DFT results

- rhombohedral Mg4HgS2Se3 (space group R3m): PBEsol harmonic mean of the directional hole effective masses 0.296 m₀